formula  case  method  remark  result
slab model of the tetragonal HfO2 (001) surface (P42/nmc, free-standing, 6 cation layers)  indexed with a = 3.6 Å, b = 3.6 Å, c = 5.2 Å, 2 × (O → 2 F) per 25 Å² surface cell on each side  PBEsol on r2SCAN+rVV10 geometries  not checked against measurements; the bare film is only metastable; it may have no barrier to the lower form; only metastable  substitution energy per O replaced with 2 F, relative to the clean slab, with HF as reactant and H2O as by-product (negative if exothermic) -1.742 eV
Pca2_1 ZrO2 (010) slab in vacuum (6 cation layers)  c is the polar axis, O adatoms bound as peroxide, 2 per 27 Å² on each surface  r2SCAN on r2SCAN+rVV10 geometries  not checked against measurements; the bare film is only metastable  chemisorption energy per O from O2 as a peroxo species on the bare film (negative when favoured) 0.168 eV
slab model of the tetragonal Hf0.5Zr0.5O2 (001) surface (P42/nmc, free-standing, 6 cation layers)  hkl in the 3.6 × 3.6 × 5.2 Å setting, alternating-plane Hf/Zr ordering, each face carrying 1 × (3 O → 2 N) in a 26 Å² surface cell  one-shot HSE06 on r2SCAN+rVV10 orbitals and geometries  not checked against measurements; the film left that phase as it relaxed, and what it became depends on the search; the bare film is only metastable  reaction energy ΔE of the bare slab with NH3, giving off H2O, per 3 O removed and 2 N incorporated (ΔE < 0 favourable) 4.732 eV